SnGe$_4$Si (010) (Cm), 8.2 Å film, hydrogen-capped | r2SCAN+D3(BJ) (remark: doubtful: it includes the strain energy of another functional's geometry) | E$_{surf}$ with the bulk solid and H$_2$ molecules as reference states 0.401 J/m^2
ordered Rb$_{0.5}$K$_{2.5}$P (11$\bar{2}$0) (P3m1), 11.3 Å film | HISS (remark: doubtful: it includes the strain energy of another functional's geometry) | specific surface energy 0.25 J/m^2
ordered Cd$_{0.8}$Zn$_{0.2}$Se$_{0.8}$Te$_{0.2}$ (C2) | r²SCAN | computed electronic band gap 0.91 eV
Fe$_8$CoPt$_5$Ni$_2$ (P$\bar{1}$), far pair | GGA-PBEsol | electronic density of states near the Fermi level (within about 0.4 eV) 0.907 states/eV per atom | degree of spin polarisation around E$_F$ -24.96 % | net spin magnetisation per cell 52.44 Bohr magnetons | maximum local spin moment 2.827 Bohr magnetons
LaYNi$_4$Sn$_2$ (11$\bar{2}$0) (P$\bar{6}$m2), 10.9 Å film | r²SCAN | electronic density of states near the Fermi level (within about 0.2 eV) 0.784 states/eV per atom
Fe$_2$NiGa (100) (I4/mmm), 6.9 Å film | r²SCAN (remark: doubtful: it includes the strain energy of another functional's geometry) | specific surface energy 2.01 J/m^2
ordered Cd$_{0.25}$Zn$_{0.75}$S$_{0.75}$Se$_{0.25}$ (P3m1), neutral $\mathrm{Va_{Zn}}$ defect (site 5 of 6), 48-atom cell, from the pure elements | HSE (remark: doubtful: it includes the strain energy of another functional's geometry) | formation energy 4.87 eV
Fe3Co2PtNi6 (Pm) | MACE-MPA-0 (machine-learned potential) | ΔH$_f$ -0.05 eV per atom